Computed values

According to r2SCAN+rVV10, the etch step *RuO2 + *F → RuO2F(g) (the Ru is an adatom, and takes F from the terrace) on Ru(0001) with 1.0 F per nm² on its terrace (1.01 nm² cell) (remark: a structure isn't fully relaxed) has an interatomic Ru-F distance in the activated complex (bond made by the reaction) of 2.00 Å, a Ru–F separation at the saddle point (shortest of 3 bonds broken in the reaction) of 3.33 Å, a length of the longest of 3 scissile Ru-F bonds in the transition-state geometry of 5.48 Å and a lower bound on the magnitude of the transition-state imaginary frequency of 163 cm-1.